DFT results

At the r²SCAN with independent particles and HSE06's gap, where absorption reaches 1 per μm level, Cu10W8O29 (C2/m) (gap: HSE06, wavelength: 589, thickness: 500) (remark: 0.41 eV above the gap) shows a photon energy at α = 1 × 10⁴ cm⁻¹ of 1.42 eV.
At the r2SCAN level, Ba2NiO4 (I4/mmm) shows a density ρ of 6.48 g cm⁻³, an energy relative to the most stable decomposition products of 100 meV per atom, a crystal binding energy relative to isolated atoms of 4.96 eV/atom and a density of states at the Fermi energy of 0.65 per eV per atom.